Computed values

the surface reaction Ru(cyclo[C(CH$_{2}$CH$_{2}$)CHCHCHCHCH])_ads → Ru_ads + cyclo[C(CH$_{2}$CH$_{2}$)CHCHCHCHCH]_ads on Ru(10$\bar{1}$5) was studied in harmonic transition-state theory on rev-vdW-DF2 (remark: this method missed its lab check on barriers; the barrier may be too low, as DFT didn't follow the whole path), where its log10 of the rate constant of the forward reaction in s⁻¹ at 200 °C equals 2.5, its log10 of the rate constant of the forward reaction in s⁻¹ at 300 °C equals 4.2, its log10 of the rate constant of the forward reaction in s⁻¹ at 400 °C equals 5.4 and its lg(k$_{rev}$/s⁻¹) at 300 °C, site-normalised, unit coverages equals 6.1.
WBr$_{2}$* + H* → WBr* + HBr* on Si-terminated tetragonal WSi$_{2}$(112) was studied in harmonic transition-state theory on r2SCAN+rVV10//rev-vdW-DF2 (remark: the same calculation in rev-vdW-DF2 missed its lab check on barriers; only an estimate, as no saddle converged), where its log10 of the forward reaction rate per site in s⁻¹ at unit coverages and 200 °C equals -5.5, its log10 of the forward reaction rate per site in s⁻¹ at unit coverages and 300 °C equals -2.2, its log10 of the forward reaction rate per site in s⁻¹ at unit coverages and 400 °C equals 0.2 and its lg(k$_{rev}$/s⁻¹) at 300 °C, site-normalised, unit coverages equals 12.3.
Within harmonic transition-state theory on RPBE//rev-vdW-DF2, the reaction Ru(PF3)* → Ru* + PF3* on Ru/Si-terminated CsCl-type RuSi(110) (remark: the saddle has no imaginary mode on a rigid slab; the surface itself rearranges; an earlier saddle may be higher) is found to have a log10 of the rate constant of the forward reaction in s⁻¹ at 200 °C of -2.2, a log10 of the rate constant of the forward reaction in s⁻¹ at 300 °C of 0.3, a log10 of the rate constant of the forward reaction in s⁻¹ at 400 °C of 2.0 and a lg(k$_{rev}$/s⁻¹) at 300 °C, site-normalised, unit coverages of 1.9.
CHCHCH* → C$_{2}$H$_{2}$* + CH* on Al/Ir-terminated IrAl(110) was studied in harmonic transition-state theory on RPBE//rev-vdW-DF2 (remark: a much lower path may exist), where its log10 of the rate constant of the forward reaction in s⁻¹ at 200 °C equals -2.6, its log10 of the rate constant of the forward reaction in s⁻¹ at 300 °C equals 0.1, its log10 of the rate constant of the forward reaction in s⁻¹ at 400 °C equals 2.0 and its lg(k$_{rev}$/s⁻¹) at 300 °C, site-normalised, unit coverages equals 2.2.
Within harmonic transition-state theory on RPBE//rev-vdW-DF2, the reaction Cu(dmap)2* → Cu(CH3N(CH3)CH2C(CH3)O)(dmap)* + H* on Al-terminated θ-CuAl2(001) precovered with 15.9 Al per nm² (1.83 nm² cell, dmap: 1-dimethylamino-2-propoxide) (remark: an adsorbed state may be short-lived; may be too fast, as any rise to the separated fragments isn't counted) is found to have a log10 of the rate constant of the forward reaction in s⁻¹ at 200 °C of -1.6, a log10 of the rate constant of the forward reaction in s⁻¹ at 300 °C of 1.0 and a log10 of the rate constant of the forward reaction in s⁻¹ at 400 °C of 2.8.
the reaction SiOC(CH3)(CHC(CH3)(O))* → acac* + Si* on Ni/Si-terminated NiSi(010) (axes b < a < c) (acac: acetylacetonate) was studied in harmonic transition-state theory on rev-vdW-DF2 (remark: this method missed its lab check on barriers), where its log10 of the rate constant of the forward reaction in s⁻¹ at 200 °C equals 3.6, its log10 of the rate constant of the forward reaction in s⁻¹ at 300 °C equals 5.3, its log10 of the rate constant of the forward reaction in s⁻¹ at 400 °C equals 6.4 and its lg(k$_{rev}$/s⁻¹) at 300 °C, site-normalised, unit coverages equals 1.3.
Within harmonic transition-state theory on r2SCAN+rVV10//rev-vdW-DF2, the reaction cyclo[CH(SiCl3)CHCHCHCH]* → cyclo[CH(SiCl2)CHCHCHCH]* + Cl* on Si-terminated C54-TiSi2(111) (remark: the same calculation in rev-vdW-DF2 missed its lab check on barriers) is found to have a log10 of the rate constant of the forward reaction in s⁻¹ at 200 °C of 2.2, a log10 of the rate constant of the forward reaction in s⁻¹ at 300 °C of 4.4, a log10 of the rate constant of the forward reaction in s⁻¹ at 400 °C of 5.9, a lg(k$_{rev}$/s⁻¹) at 300 °C, site-normalised, unit coverages of 0.0 and a log10 of the probability of reaction per surface impingement from the gas at 300 °C of -8.1.
the reaction Rh(cod)* → Rh* + cod* on Rh(111) (cod: 1,5-cyclooctadiene) was studied in harmonic transition-state theory on RPBE//rev-vdW-DF2 (remark: a much lower path may exist; DFT didn't follow the whole path), where its log10 of the rate constant of the forward reaction in s⁻¹ at 200 °C equals -10.4, its log10 of the rate constant of the forward reaction in s⁻¹ at 300 °C equals -6.4, its log10 of the rate constant of the forward reaction in s⁻¹ at 400 °C equals -3.7 and its lg(k$_{rev}$/s⁻¹) at 300 °C, site-normalised, unit coverages equals 8.3.
the splitting of adsorbed SiBr$_{3}$N(CH$_{3}$)$_{2}$ into adsorbed SiBr$_{2}$N(CH$_{3}$)$_{2}$ and one bromine adatom on the silicon-terminated (10$\bar{1}$1) plane of hexagonal MoSi$_{2}$ was studied in harmonic transition-state theory on optB88-vdW//rev-vdW-DF2 (remark: the same calculation in rev-vdW-DF2 missed its lab check on barriers; the saddle is mainly another motion than the bond's breaking), where its log10 of the rate constant of the forward reaction in s⁻¹ at 200 °C equals 4.0, its log10 of the rate constant of the forward reaction in s⁻¹ at 300 °C equals 5.3, its log10 of the rate constant of the forward reaction in s⁻¹ at 400 °C equals 6.2 and its log10 of the probability of reaction per surface impingement from the gas at 300 °C equals -5.5.
the loss of one CH$_{3}$N(CH$_{2}$)CH$_{2}$CH$_{2}$N(CH$_{3}$)CH$_{3}$ ligand from Co(CH$_{3}$N(CH$_{2}$)CH$_{2}$CH$_{2}$N(CH$_{3}$)CH$_{3}$)Cl$_{2}$* to form CoCl$_{2}$* and CH$_{3}$N(CH$_{2}$)CH$_{2}$CH$_{2}$N(CH$_{3}$)CH$_{3}$* on silicon-terminated CoSi$_{2}$(111) was studied in harmonic transition-state theory on rev-vdW-DF2 (remark: this method missed its lab check on barriers; the saddle has no imaginary mode on a rigid slab; the saddle is mainly another motion than the bond's breaking), where its log10 of the rate constant of the forward reaction in s⁻¹ at 200 °C equals 11.3, its log10 of the rate constant of the forward reaction in s⁻¹ at 300 °C equals 11.6, its log10 of the rate constant of the forward reaction in s⁻¹ at 400 °C equals 11.8 and its lg(k$_{rev}$/s⁻¹) at 300 °C, site-normalised, unit coverages equals 7.7.
Within harmonic transition-state theory on r2SCAN+rVV10//rev-vdW-DF2, the reaction CH3C(CH2)CH2* + O* → tmm* + OH* on Mo(111) (tmm: trimethylenemethane) (remark: the same calculation in rev-vdW-DF2 missed its lab check on barriers) is found to have a log10 of the forward reaction rate per site in s⁻¹ at unit coverages and 200 °C of 5.4, a log10 of the forward reaction rate per site in s⁻¹ at unit coverages and 300 °C of 6.6, a log10 of the forward reaction rate per site in s⁻¹ at unit coverages and 400 °C of 7.5 and a lg(k$_{rev}$/s⁻¹) at 300 °C, site-normalised, unit coverages of 7.6.
Within harmonic transition-state theory on optB88-vdW//rev-vdW-DF2, the reaction CHCC* → CHC* + C* on Al/Sc-terminated Al3Sc(111) (remark: the same calculation in rev-vdW-DF2 missed its lab check on barriers; a much lower path may exist) is found to have a log10 of the rate constant of the forward reaction in s⁻¹ at 200 °C of 0.5, a log10 of the rate constant of the forward reaction in s⁻¹ at 300 °C of 2.6 and a log10 of the rate constant of the forward reaction in s⁻¹ at 400 °C of 4.2.
Rh(PF$_{3}$)$_{4}$* → Rh(PF$_{3}$)$_{3}$* + PF$_{3}$* on Si-terminated RhSi(011) (MnP-type, b < a < c) was studied in harmonic transition-state theory on rev-vdW-DF2 (remark: this method missed its lab check on barriers; no saddle, as the path falls straight to the products), where its log10 of the rate constant of the forward reaction in s⁻¹ at 200 °C equals 11.7, its log10 of the rate constant of the forward reaction in s⁻¹ at 300 °C equals 11.9, its log10 of the rate constant of the forward reaction in s⁻¹ at 400 °C equals 12.0 and its lg(k$_{rev}$/s⁻¹) at 300 °C, site-normalised, unit coverages equals -4.3.
SiH$_{3}$I(ads) → SiH$_{2}$I(ads) + H(ads) on Si-terminated NbSi$_{2}$(10$\bar{1}$2) was studied in harmonic transition-state theory on r2SCAN+rVV10//rev-vdW-DF2 (remark: the same calculation in rev-vdW-DF2 missed its lab check on barriers; it probably has a faster way to split; the saddle is mainly another motion than the bond's breaking), where its log10 of the rate constant of the forward reaction in s⁻¹ at 200 °C equals 10.8, its log10 of the rate constant of the forward reaction in s⁻¹ at 300 °C equals 11.0, its log10 of the rate constant of the forward reaction in s⁻¹ at 400 °C equals 11.2 and its log10 of the probability of reaction per surface impingement from the gas at 300 °C equals -0.5.
Within harmonic transition-state theory on optB88-vdW//rev-vdW-DF2, CH$_{2}$NH* → CH$_{2}$* + NH* on Hf/N-terminated HfN(100) (remark: the same calculation in rev-vdW-DF2 missed its lab check on barriers; the program warned about an electronic state) is found to have a log10 of the rate constant of the forward reaction in s⁻¹ at 200 °C of 0.8, a log10 of the rate constant of the forward reaction in s⁻¹ at 300 °C of 3.0, a log10 of the rate constant of the forward reaction in s⁻¹ at 400 °C of 4.6, a lg(k$_{rev}$/s⁻¹) at 300 °C, site-normalised, unit coverages of 5.4 and a log10 of the probability of reaction per surface impingement from the gas at 300 °C of 0.0.
Within harmonic transition-state theory on optB88-vdW//rev-vdW-DF2, Rh(CH$_{2}$CHCH$_{2}$)(CO)$_{2}$* → Rh(CO)$_{2}$* + CH$_{2}$CHCH$_{2}$* on Al/Rh-terminated RhAl(110) (remark: the same calculation in rev-vdW-DF2 missed its lab check on barriers) is found to have a log10 of the rate constant of the forward reaction in s⁻¹ at 200 °C of 8.8, a log10 of the rate constant of the forward reaction in s⁻¹ at 300 °C of 9.6, a log10 of the rate constant of the forward reaction in s⁻¹ at 400 °C of 10.2, a lg(k$_{rev}$/s⁻¹) at 300 °C, site-normalised, unit coverages of 6.7 and a log10 of the probability of reaction per surface impingement from the gas at 300 °C of 0.0.